DFT results

compound & space group & functional & E_ad of H using RPBE [eV] \\
\hline
Mg₂CoCuSb₂(001) slab & P4̄m2 & RPBE & -0.21 \\